{"formula": "EtCpH adsorbed on Si-terminated NiSi2(111) precovered with 13.0 Si per nm²", "case": "1.15 nm² cell, EtCpH: 1-ethylcyclopentadiene", "xc": "rev-vdW-DF2", "remark": "the surface itself rearranges", "q_ads (Bader) [e]": -1.14, "work-function difference between the surface with and without the adsorbate [eV]": -0.58, "highest-frequency harmonic mode of the adsorbate [1/cm]": 3089}
{"formula": "Ni(iPr-dad)2 adsorbed on Ni/Si-terminated NiSi(111) precovered with 0.6 iPr-dad per nm²", "case": "1.54 nm² cell, iPr-dad: 1,4-diisopropyl-1,4-diazabutadiene", "xc": "rev-vdW-DF2", "remark": "the layer rearranges into a higher form than its reference, and a lower one may exist", "q_ads (Bader) [e]": -0.85, "work-function difference between the surface with and without the adsorbate [eV]": -0.73, "highest-frequency harmonic mode of the adsorbate [1/cm]": 3080}
{"formula": "CHCC on Rh(100)", "xc": "rev-vdW-DF2", "q_ads (Bader) [e]": -0.70, "adsorbate-induced work function change, one adsorbate per 1.16 nm² [eV]": -0.16, "highest-frequency harmonic mode of the adsorbate [1/cm]": 2960}
{"formula": "SiCl4 adsorbed on Si-terminated CoSi2(111) precovered with 0.7 iPr-dad per nm²", "case": "1.49 nm² cell, iPr-dad: 1,4-diisopropyl-1,4-diazabutadiene", "xc": "rev-vdW-DF2", "q_ads (Bader) [e]": -0.06, "work-function difference between the surface with and without the adsorbate [eV]": 0.07, "highest-frequency harmonic mode of the adsorbate [1/cm]": 584}
{"formula": "N2 over fluorinated rutile TiO2(110) bearing F at 5.2 nm⁻² in terminal and 5.2 nm⁻² in bridging sites", "case": "adsorbed as the whole molecule, 0.87 per square nanometre", "xc": "r2SCAN+rVV10", "remark": "the surface is metastable, as it has a lower form", "adsorbate net charge from Bader analysis [e]": 0.01, "vacuum energy level shift on adsorption [eV]": -0.02}
{"formula": "CHOH adsorbed on Mo(321) precovered with 1.2 C6H6 per nm²", "case": "1.67 nm² cell", "xc": "rev-vdW-DF2", "q_ads (Bader) [e]": -0.70, "work-function difference between the surface with and without the adsorbate [eV]": 0.08, "highest-frequency harmonic mode of the adsorbate [1/cm]": 3325}
{"formula": "CHNH adspecies on the Al termination of NiAl(100)", "xc": "rev-vdW-DF2", "q_ads (Bader) [e]": -2.18, "adsorbate-induced work function change, one adsorbate per 1.0 nm² [eV]": -0.30, "highest-frequency harmonic mode of the adsorbate [1/cm]": 3352}
{"formula": "CH3CH2I adsorbed on CO-precovered Ir(111) with 7.8 CO per nm²", "case": "periodic surface cell of 1.03 square nanometres", "xc": "rev-vdW-DF2", "remark": "the layer rearranges into a higher form than its reference, and a lower one may exist", "q_ads (Bader) [e]": 0.41, "work-function difference between the surface with and without the adsorbate [eV]": -1.04, "highest-frequency harmonic mode of the adsorbate [1/cm]": 3112}
{"formula": "Rh(C2H4)2 adsorbed on Al/Rh-terminated RhAl(110) precovered with 4.0 Al(CH3) per nm²", "case": "1.01 nm² cell", "xc": "rev-vdW-DF2", "remark": "an adsorbed state may be short-lived", "q_ads (Bader) [e]": -1.29, "work-function difference between the surface with and without the adsorbate [eV]": -0.01, "highest-frequency harmonic mode of the adsorbate [1/cm]": 3133}
{"formula": "SiH2F on Si-terminated HfSi(210) (b < c < a setting)", "xc": "rev-vdW-DF2", "q_ads (Bader) [e]": -0.58, "adsorbate-induced work function change, one adsorbate per 1.07 nm² [eV]": 0.22, "highest-frequency harmonic mode of the adsorbate [1/cm]": 1655}
{"formula": "CoCp2 adsorbed on bare Pt(111)", "case": "adsorbed as the whole molecule, 0.94 per square nanometre", "xc": "r2SCAN+rVV10", "remark": "partly dissociated, with a bond stretched by over 18%", "adsorbate net charge from Bader analysis [e]": 0.40, "ΔΦ_ads [eV]": -1.79, "magnitude of the net Hirshfeld spin moment on the adsorbate [μB]": 1.43}
{"formula": "atomic H adsorbed on Al-terminated RuAl(100) precovered with 2.5 Me-amd per nm²", "case": "1.61 nm² cell, Me-amd: N,N'-dimethylacetamidinate", "xc": "rev-vdW-DF2", "q_ads (Bader) [e]": -0.76, "work-function difference between the surface with and without the adsorbate [eV]": 0.18, "highest-frequency harmonic mode of the adsorbate [1/cm]": 1560}
{"formula": "SiH2I2/CoSi(100) adsorption system (Co/Si-terminated, 4.3 PF3/nm² preadsorbed)", "case": "periodic surface cell of 1.17 square nanometres", "xc": "rev-vdW-DF2", "q_ads (Bader) [e]": 0.23, "work-function difference between the surface with and without the adsorbate [eV]": -0.54, "highest-frequency harmonic mode of the adsorbate [1/cm]": 2259}
{"formula": "atomically adsorbed hydrogen on CH3O-covered NbSi2(10-12) (Si-terminated, initial CH3O coverage 7.8/nm²)", "case": "periodic surface cell of 1.53 square nanometres", "xc": "rev-vdW-DF2", "remark": "the surface itself rearranges", "q_ads (Bader) [e]": -0.52, "work-function difference between the surface with and without the adsorbate [eV]": -0.01, "highest-frequency harmonic mode of the adsorbate [1/cm]": 1425}
{"formula": "CO adsorbed on Si(111), with one F on each top Si atom", "case": "coverage 0.87 per nm², intact", "xc": "r2SCAN+rVV10", "remark": "an idealized termination", "adsorbate net charge from Bader analysis [e]": 0.00, "vacuum energy level shift on adsorption [eV]": 0.01}
{"formula": "Pt(MeCp)Me3 adsorbed on hydroxylated β-Ga2O3(010), with 5.8 terminal OH and 5.8 bridging OH per nm²", "case": "adsorbed as the whole molecule, 0.73 per square nanometre", "xc": "r2SCAN+rVV10", "adsorbate net charge from Bader analysis [e]": 0.03, "vacuum energy level shift on adsorption [eV]": -0.06}
{"formula": "atomic I adsorbed on Ru(0001) precovered with 1.9 chd per nm²", "case": "1.59 nm² cell, chd: 1,3-cyclohexadiene", "xc": "rev-vdW-DF2", "q_ads (Bader) [e]": -0.21, "work-function difference between the surface with and without the adsorbate [eV]": 0.27, "highest-frequency harmonic mode of the adsorbate [1/cm]": 121}
{"formula": "Al(N(CH3)2)(C2H5) adsorbed on Al-terminated D023-ZrAl3(110)", "xc": "rev-vdW-DF2", "q_ads (Bader) [e]": -0.47, "adsorbate-induced work function change, one adsorbate per 1.47 nm² [eV]": -0.31, "highest-frequency harmonic mode of the adsorbate [1/cm]": 2977}
{"formula": "Ti(CH3)2 adsorbed on the Si/Ti-terminated Ti5Si3(0001) surface", "xc": "rev-vdW-DF2", "remark": "the program warned about an electronic state", "q_ads (Bader) [e]": 0.13, "adsorbate-induced work function change, one adsorbate per 1.44 nm² [eV]": -0.43, "highest-frequency harmonic mode of the adsorbate [1/cm]": 2937}
{"formula": "AlH3(N(CH3)3) adsorbed on Al/Co-terminated CoAl(110) precovered with 17.6 Co per nm²", "case": "periodic surface cell of 0.91 square nanometres", "xc": "rev-vdW-DF2", "remark": "an adsorbed state may be short-lived; it may split as it lands", "q_ads (Bader) [e]": 0.40, "work-function difference between the surface with and without the adsorbate [eV]": -1.78, "highest-frequency harmonic mode of the adsorbate [1/cm]": 3044}
{"formula": "Al(hfac)(CH3) adsorbed on Al/Cu-terminated η2-CuAl(001) (axes b < c < a)", "case": "hfac: hexafluoroacetylacetonate", "xc": "rev-vdW-DF2", "q_ads (Bader) [e]": -1.22, "adsorbate-induced work function change, one adsorbate per 1.48 nm² [eV]": 0.35, "highest-frequency harmonic mode of the adsorbate [1/cm]": 3099}
{"formula": "adsorbed MoCl5 on Si-terminated Mo3Si(110) carrying 17.7 pre-adsorbed Mo per nm²", "case": "periodic surface cell of 1.35 square nanometres", "xc": "rev-vdW-DF2", "remark": "an adsorbed state may be short-lived; it may split as it lands", "q_ads (Bader) [e]": -1.88, "work-function difference between the surface with and without the adsorbate [eV]": 0.82, "highest-frequency harmonic mode of the adsorbate [1/cm]": 319}
{"formula": "BF3 adsorbed at the bare (001) face of monoclinic HfO2", "case": "adsorbed as the whole molecule, 0.95 per square nanometre", "xc": "r2SCAN+rVV10", "remark": "partly dissociated, with a bond stretched by over 18%; the surface is metastable, as it has a lower form; at best metastable, as a reacted form is lower in r2SCAN+rVV10; a bond of the surface opens", "adsorbate net charge from Bader analysis [e]": 0.00, "vacuum energy level shift on adsorption [eV]": 0.58}
{"formula": "atomic I adsorbed on Si-terminated PtSi(011) (axes b < a < c) precovered with 5.1 F per nm²", "case": "1.58 nm² cell", "xc": "rev-vdW-DF2", "q_ads (Bader) [e]": -0.05, "work-function difference between the surface with and without the adsorbate [eV]": -0.13, "highest-frequency harmonic mode of the adsorbate [1/cm]": 112}
{"formula": "O3 on zinc-blende ZnS(110) with one H2S per top Zn, two thirds molecular and one third as SH + H", "case": "adsorbed as the whole molecule, 0.82 per square nanometre", "xc": "r2SCAN+rVV10", "remark": "at best metastable, as a reacted form is lower in r2SCAN+rVV10", "adsorbate net charge from Bader analysis [e]": -0.30, "vacuum energy level shift on adsorption [eV]": 0.14}
{"formula": "Co(CO)2(NO) on Co(0001)", "xc": "rev-vdW-DF2", "remark": "a ligand is bound by another atom than usual; some starts fell apart, so it may be short-lived", "q_ads (Bader) [e]": -1.35, "adsorbate-induced work function change, one adsorbate per 0.85 nm² [eV]": 0.23, "highest-frequency harmonic mode of the adsorbate [1/cm]": 1538}
{"formula": "cyclo[CCHCHCHCH]* on Sc/Si-terminated ScSi (010) (cell axes c < a < b)", "xc": "rev-vdW-DF2", "q_ads (Bader) [e]": -1.27, "adsorbate-induced work function change, one adsorbate per 1.16 nm² [eV]": 0.65, "highest-frequency harmonic mode of the adsorbate [1/cm]": 3117}
{"formula": "Hf(NH2)Cp2 adsorbed on Hf/N-terminated HfN(100)", "xc": "rev-vdW-DF2", "q_ads (Bader) [e]": -0.96, "adsorbate-induced work function change, one adsorbate per 1.54 nm² [eV]": -0.02, "highest-frequency harmonic mode of the adsorbate [1/cm]": 3404}
{"formula": "MoF6 on the bare GaN(10-10) surface", "case": "adsorbed as the whole molecule, 1.01 per square nanometre", "xc": "r2SCAN+rVV10", "adsorbate net charge from Bader analysis [e]": -0.81, "vacuum energy level shift on adsorption [eV]": 0.93}
{"formula": "WF6 on a free-standing MoSe2 monolayer", "case": "adsorbed as the whole molecule, 0.66 per square nanometre", "xc": "r2SCAN+rVV10", "adsorbate net charge from Bader analysis [e]": -0.05, "vacuum energy level shift on adsorption [eV]": 0.02}
{"formula": "PH3 on AlN(10-10) capped by one F per surface Al and one H per surface N", "case": "adsorbed as the whole molecule, 1.08 per square nanometre", "xc": "r2SCAN+rVV10", "adsorbate net charge from Bader analysis [e]": 0.06, "vacuum energy level shift on adsorption [eV]": -0.46}
{"formula": "H2/IrAl(110) adsorption system (Al/Ir-terminated, 3.9 Al/nm² preadsorbed)", "case": "periodic surface cell of 1.02 square nanometres", "xc": "rev-vdW-DF2", "q_ads (Bader) [e]": -0.03, "work-function difference between the surface with and without the adsorbate [eV]": -0.01, "highest-frequency harmonic mode of the adsorbate [1/cm]": 4255}